Calculated properties

rev-vdW-DF2 run on reaction AlCpI2* → AlCpI* + I* on Al/Co-terminated CoAl(110) (remark: close to its periodic image, so may depend on the cell's size) finished: aluminum-iodine distance in the activated complex (bond being broken) = 4.34 Å, modulus of the imaginary harmonic frequency of the transition structure on a rigid slab = 20 cm-1, net Bader charge of the adsorbate at the transition state = -0.74 e, ΔZPE‡ (forward) = -0.01 eV